BaAg2SiSe4 (I-42m): calculated and measured properties

Band gap: calculated: r2SCAN meta-GGA 0.74 eV; HSE06 hybrid DFT 1.23 eV; HSEsol 1.16 eV; TASK 1.45 eV; DD-RSH-CAM with spin-orbit coupling 1.69 eV; MS-B86bl 0.54 eV; M06-SX 1.44 eV; r2SCAN+D3(BJ) 0.70 eV; PBEsol+D3(BJ) 0.17 eV; r2SCAN+rVV10 0.67 eV; DSH 1.81 eV; MS1 0.63 eV; SCAN 0.63 eV; HISS 1.71 eV | expt.: 1.83 eV (tetragonal)
Lattice constant c: calculated: r2SCAN meta-GGA 8.358 Å; HSE06 hybrid DFT 8.417 Å | expt.: 8.233 Å (tetragonal)
Lattice constant a: calculated: HSE06 hybrid DFT 7.098 Å; r2SCAN meta-GGA 7.094 Å | expt.: 7.066 Å (tetragonal)